An N atom (bonded to 1 Al at 1.93 Å and 4 Ta at 2.16 to 2.37 Å; bonded to the added Al; 0.3 Å into the electrode from the electrode's outer plane) at Al on Ta's site (in the electrode's outer plane) in a stack of amorphous HfO2 between TaN(001) electrodes with 4.8 more O per nm² was studied in PBEsol ΔSCF on r2SCAN geometries (remark: atoms' shifts narrowly missed their lab check; one small model of the interface; the stack has a lower, rebuilt form), where its N 1s BE (vs. EF, calibrated to one measured line) equals 397.32 eV, its ΔBE of N 1s (reference: mean line inside the electrode, defect absent) equals -0.98 eV, its N 1s core-level shift in the initial-state approximation, relative to the average for atoms inside the electrode in the absence of the defect equals -1.13 eV and its contribution of final-state effects to the nitrogen 1s XPS shift from the mean peak position inside the electrode of the defect-free system equals 0.15 eV.
An N atom (in C9H17N2Zr; bonded to 2 C and Zr; one of 2 alike) of the adsorbed product of the step Ge-H* + ZrCp(NMe2)3 → Ge-Zr(C5H5)(NMe2)2* + HNMe2 on Ge(100)-(2×1), with one H on each dimer atom (coverage 0.78 per nm²) was studied in r2SCAN ΔSCF on r2SCAN+rVV10 geometries (remark: its lab check passed, but had no case like this; the product may have lower forms), where its binding energy Eb of the nitrogen 1s level with respect to the vacuum level of the surface without adsorbates (calibrated to one measured line) equals 402.70 eV.
Within r2SCAN ΔSCF on r2SCAN+rVV10 geometries, an N atom (bonded to 2 C and Zr; one of 2 alike) of intact adsorbed Zr(NMe2)4 on clean NiSi(010) slab (Miller indices referred to the Pnma cell with b shortest) (adsorption density 0.44 nm⁻²) (remark: its lab check passed, but had no case like this; the thin slab distorts; the surface is metastable, as it has a lower form; partly dissociated, with a bond stretched by over 18%) is found to have a N 1s binding energy (referenced to the Fermi level, calibrated to one measured line) of 397.98 eV.
Within PBEsol ΔSCF on r2SCAN+rVV10 geometries, a surface N atom (bonded to H and Al, and to Sn of the adsorbate; accepting an H bond from N; level with the adsorbate-free surface's top heavy atom) beside the adsorbed product of the step N-H* + Sn(NMe2)4 → N-Sn(NMe2)3* + HNMe2 on AlN(10-10), with one NH2 on each top Al and one H on each top N (coverage 1.08 per nm²) (remark: its lab check passed, but had no case like this; the product may have lower forms) is found to have a binding energy Eb of the nitrogen 1s level with respect to the vacuum level of the surface without adsorbates (calibrated to one measured line) of 400.51 eV and a ΔBE(N 1s) vs. the substrate peak of -0.43 eV.
Within RPBE ΔSCF on r2SCAN+rVV10 geometries, an N atom (bonded to 2 C and Hf) of intact adsorbed Hf(NEtMe)4 on bare W(110) surface (adsorption density 0.67 nm⁻²) (remark: its lab check passed, but had no case like this; the hole is probably overscreened in this small cell; a charge-transfer final state, so the main line may lie higher) is found to have a N 1s binding energy (referenced to the Fermi level, calibrated to one measured line) of 398.11 eV.
An N atom (in NH2; bonded to 2 H, and to 2 Cu of the surface) of the adsorbed product of the step NH3 → NH2* + H* (NH3 dissociates at a bond to H) on bare Cu(111) surface (adsorption density 1.14 nm⁻²) was studied in RPBE ΔSCF on r2SCAN+rVV10 geometries (remark: the product may have lower forms), where its N 1s binding energy (referenced to the Fermi level, calibrated to one measured line) equals 397.58 eV.
Within r2SCAN ΔSCF on r2SCAN+rVV10 geometries, a surface N atom (bonded to 5 Ta, and to Mg of the adsorbate; 0.5 Å below the adsorbate-free surface's top heavy atom) beside intact adsorbed MgCp2 on bare cubic TaN(100), distorted (coverage 0.65 per nm²) (remark: its lab check passed, but had no case like this; the thin slab distorts; the surface is metastable, as it has a lower form; partly dissociated, with a bond stretched by over 18%; the slab is probably too thin, so it may be 0.4 eV off) is found to have a N 1s binding energy (referenced to the Fermi level, calibrated to one measured line) of 397.54 eV, a ΔBE(N 1s) vs. the substrate peak of -0.89 eV, an initial-state term of ΔEB(N 1s) relative to the substrate line of -0.92 eV and a relaxation contribution to the N 1s chemical shift with respect to the substrate peak of 0.03 eV.
An N atom (in C10H30N5Ta; bonded to 2 C and Ta, and to Hf of the surface; N-C 1.47 Å, N-Ta 2.32 Å, N-surface Hf 2.16 Å) of reacted Ta(NMe2)5 (split into C8H24N4Ta (on Hf and O) and C2H6N (on Hf)) on clean monoclinic HfO₂(001) surface (adsorption density 0.95 nm⁻²) was studied in r2SCAN ΔSCF on r2SCAN+rVV10 geometries (remark: its lab check passed, but had no case like this; the surface is metastable, as it has a lower form; includes a rearrangement of the slab; other products may be lower), where its binding energy Eb of the nitrogen 1s level with respect to the vacuum level of the surface without adsorbates (calibrated to one measured line) equals 403.55 eV.